| Compound | Symmetry | System | Method | Result |
|---|---|---|---|---|
| TaRh3 | P63/mmc | on the lattice of WRh3 | r²SCAN | lowest optical phonon at the zone centre (negative if imaginary) 107.8 cm⁻¹ |
| SSe<sub>3</sub>Ti<sub>2</sub> | Pm, #6 | +3% strain along [100], no Poisson relaxation | PBEsol | density of states within about 0.2 eV of the Fermi level 0.262 states/eV per atom |
| BGaP<sub>2</sub> | R3m, #160 | - | rev-vdW-DF2 | electron effective mass 0.32 electron masses |
| CsKMg<sub>4</sub>P<sub>4</sub>Rb<sub>2</sub> | I4mm, #107 | (100) biaxial strain, ε = +1% | HSE06 | theoretical band gap 2.18 eV |